Simulation summary

Sn migration by the vacancy mechanism in Ni3Si (space group Pm-3m) (starting from Sn on Ni's site and a vacancy of Ni, whose lowest pair has Sn moved to Si's site) was studied in DFT (r2SCAN), where its Bader atomic charge of tin in the transition-state configuration equals 0.50 e, its Sn magnetic moment at the saddle point equals 0 μ_B, its saddle-point relaxation volume equals 10.1 Å³, its nearest tin-nickel distance at the transition state equals 2.46 Å and its nearest tin-silicon distance at the transition state equals 2.64 Å.
Within harmonic transition-state theory on optB88-vdW//rev-vdW-DF2, the reaction Pt(CH3)3(Cp)* → Pt(CH2)(CH3)2(Cp)* + H* on Si-terminated PtSi(011) (axes b < a < c) precovered with 3.8 N(CH3)2 per nm² (1.58 nm² surface supercell) (remark: the same calculation in rev-vdW-DF2 missed its lab check on clean surfaces' barriers; may be too fast, as any rise to the separated fragments isn't counted) is found to have a log10 k_f(200 °C) in s⁻¹ of -3.6, a log10 k_f(300 °C) in s⁻¹ of -0.8, a log10 k_f(400 °C) in s⁻¹ of 1.1 and a log10(reaction probability per collision from the gas) at 300 °C, site blocking by the layer ignored of -13.1.
the reaction MoO2(acac)2* → MoO(acac)2* + O* on Mo(110) precovered with 11.4 Si per nm² (1.75 nm² cell, acac: acetylacetonate) was studied in optB88-vdW//rev-vdW-DF2 (remark: the same calculation in rev-vdW-DF2 missed its lab check on clean surfaces' barriers; the surface itself rearranges; only an estimate, as no saddle converged), where its intrinsic activation energy of the surface step, from the adsorbed reactant equals 1.28 eV and its apparent activation barrier, referenced to the gas-phase reactant equals -2.06 eV.
A surface Ga atom (bonded to 3 N, and to I of the adsorbate; 0.2 Å below the adsorbate-free surface's top heavy atom; one of 2 alike) beside intact adsorbed SiH2I2 on bare GaN (10-10) substrate (1.01 nm⁻² coverage) was studied in r²SCAN+rVV10 (remark: at best metastable, as a reacted form is lower), where its shortest Ga–N bond length equals 1.83 Å, its maximum bond distance r_max(Ga–N) equals 1.91 Å and its interatomic distance of the Ga-I bond (substrate to adsorbate) equals 3.00 Å.
A Zn atom (bonded to 4 O; 3.50 Å from the defect) at an O vacancy (charge 0; the missing O was bonded to 3 In; nearest metals In at 1.9 Å, In at 2.0 Å, In at 2.5 Å, Zn at 3.0 Å and Zn at 3.1 Å) in amorphous In-Zn oxide (In:Zn = 2:1) was studied in DFT (r2SCAN) (remark: not checked against measurements; a learned potential made the glass; with the core hole its sign may differ), where its ΔE_B(Zn 1s, initial state) with respect to the pristine-film Zn average equals 0.49 eV and its initial-state zinc 1s core-electron binding energy minus that of the same atom without the defect equals 0.14 eV.
monoclinic (P21/c) HfO2 with Y on 12.5% of the cation sites, Ge on 6.25% of the cation sites and compensating vacancies on 3.12% of the O sites (stress-free, one quasi-random Hf26Y4Ge2O62 cell) was studied in DFT (LDA) (remark: not checked against measurements), where its direction-averaged optical permittivity equals 4.82.
An ordered monolayer of the phosphonic acid C7H9O3P (R-PO(OH)2 → RPO3H* + ½ H2, R = benzyl) on bare Ru(0001) (3.17 molecules per nm², 1 per cell) was studied in optB88-vdW on rev-vdW-DF2 geometries (remark: this kind of calculation missed its lab check; such changes were mostly too negative; noisy by about 0.05 eV), where its work function shift relative to the uncoated surface equals -1.93 eV.
the reaction NbH3Cp2* → NbH2Cp2* + H* on Si-terminated NbSi2(10-12) precovered with 4.9 I per nm² (2.05 nm² surface supercell) was studied in rev-vdW-DF2 (remark: this method missed its lab check on clean surfaces' barriers; the surface itself rearranges; it binds differently on the clean surface), where its coverage-induced shift of the transition-state energy from its clean-surface value, both relative to the gas phase equals 0.87 eV.
Within DFT (r2SCAN), S on C's site next to Si on C's site in 4H-SiC (space group P63mc) (4H polytype, charge 0, C1 symmetry, local vibrational mode: the 2nd highest of 3, in a phonon gap) is found to have a fraction of the mode's kinetic energy localized on the defect's Si atom of 0.44, a kinetic-energy fraction of the mode carried by the higher-contributing of 2 Si atoms 2.15 Å from the defect's Si of 0.22, a mode KE fraction on a Si neighbor at 2.15 Å from the defect Si (lower value of 2 such neighbors) of 0.17 and a vibration angle of the defect's Si atom with respect to the c-axis of 82 deg.
Within DFT (PBEsol), the band of the O-H stretch of OH bonded to two Hf (3 modes per cell) at the reacting site before the step O-H* + MoO2Cl2 → O-MoO2Cl* + HCl on hydroxylated m-HfO2(001) with 7.6 bridging OH/nm² (1.1 nm² supercell) (remark: not checked against measurements; rough, from few k-points) is found to have an IR band intensity per simulation cell (sum over both field directions parallel to the surface) of 200 km/mol.
Within PBEsol on HSE06 geometries, an O vacancy (charge 0; 4.5 Å into the amorphous HfO2 from the SiO2/HfO2 interface nearest the channel's upper face; nearest its centre are Hf at 1.8 Å, Hf at 1.9 Å and O at 2.2 Å) in a stack of Si(001)/SiO2/HfO2 stack (remark: atoms' shifts narrowly missed their lab check; one small model of the interface) is found to have an initial-state O 1s binding energy shift due to the defect, for a single atom 3.9 Å from the defect centre of -0.03 eV, an initial-state ΔBE(O 1s) due to the defect (single atom, lower ΔBE of 2 site types 4.0 Å from defect center) of -0.03 eV, an initial-state O 1s core-level shift (CLS) in binding energy due to the defect for a single atom at 4.0 Å from its centre (higher in value of 2 inequivalent sites there) of 0.17 eV and an initial-state Hf 4f binding energy shift due to the defect, for a single atom 4.0 Å from the defect centre of -0.05 eV.
platinum dialuminide (space group Fm-3m) was studied in DFT (r2SCAN) (remark: not checked against measurements), where its ballistic conductance per cross-sectional area of the bulk crystal for [100] transport at 300 K equals 0.921 ×10¹⁵ S/m².